Computed values

Task: estimate the RPBE result for Zr₃Cu₃Sn₃H₂(303̄2) surface (#189).
Answer: adsorption energy of O by RPBE -1.15 eV

Task: estimate the RPBE result for NaYIrO₄(130) surface (#62) (slab: large).
Answer: adsorption energy of O by RPBE 0.689 eV, adsorption energy of OOH by RPBE 2.41 eV and adsorption energy of O less that of OOH by RPBE -1.72 eV